DFT-LDA gives Ag8ReSb7Te16 (R-3m) a shear modulus of 23 GPa and a Young's modulus of 62 GPa.

r2SCAN meta-GGA predicts that Ag2O3Zr (C2/m) has a shear modulus of 22 GPa and a Young's modulus of 63 GPa.

r2SCAN meta-GGA gives Ag2CdS4Si (P2_1/c) a shear modulus of 15 GPa and a Young's modulus of 39 GPa.

r2SCAN meta-GGA predicts that Co2GaW (Fm-3m) has a shear modulus of 101 GPa and a Young's modulus of 264 GPa.

r2SCAN meta-GGA predicts that C3HfTi5 (C2/m) has a shear modulus of 111 GPa and a Young's modulus of 278 GPa.

r2SCAN meta-GGA predicts that F2Hf6O11 (P-1) has a shear modulus of 71 GPa and a Young's modulus of 174 GPa.

r2SCAN meta-GGA gives VCo2Ru (Cmcm) a shear modulus of 114 GPa and a Young's modulus of 290 GPa.

r2SCAN+rVV10 gives SeTeTh (Pnma) a shear modulus of 38 GPa and a Young's modulus of 99 GPa.

r2SCAN+U predicts that alpha-manganese dioxide has a shear modulus of 51 GPa and a Young's modulus of 136 GPa.

r2SCAN meta-GGA gives Rh4Te4Zr3 (I-42m) a shear modulus of 48 GPa and a Young's modulus of 127 GPa.

r2SCAN+rVV10 predicts that GeHfTe4 (Cmc2_1) has a shear modulus of 21 GPa and a Young's modulus of 50 GPa.

r2SCAN+rVV10 gives Cd12GeHg5S12Se6 (P1) a shear modulus of 15 GPa and a Young's modulus of 40 GPa.

r2SCAN meta-GGA gives CsPt4Si4 (I4/m) a shear modulus of 34 GPa and a Young's modulus of 93 GPa.

r2SCAN meta-GGA predicts that IrLa4Ni3 (Imm2) has a shear modulus of 14 GPa and a Young's modulus of 39 GPa.

r2SCAN meta-GGA predicts that GeO6Zr2 (P321) has a shear modulus of 82 GPa and a Young's modulus of 216 GPa.

In experiments on MgO (periclase, Fm-3m), the shear modulus is 130 GPa (298 K). In experiments on MgO (phase not stated), the Young's modulus is 310 GPa (single crystal, 298 K, whisker, along whisker axis). r2SCAN meta-GGA gives h-MgO (P63/mmc) a shear modulus of 68 GPa and a Young's modulus of 175 GPa.